Calculations on a surface Co atom (bonded to 7 Si, and to Si of the adsorbate; 0.4 Å below the adsorbate-free surface's top heavy atom) beside reacted SiCl4 (split into Cl2Si (on Co) and 2 × Cl (on Co and Si)) on Si-terminated bare CoSi₂(111) surface (outermost trilayer Si-Co-Si) (surface coverage 0.91 nm⁻²) with r2SCAN+rVV10 (remark: other products may be lower) yield a Co-Si bond length (min) of 2.24 Å, a longest Co–Si bond length of 2.51 Å and a d(Co–Si_ads) of 2.12 Å.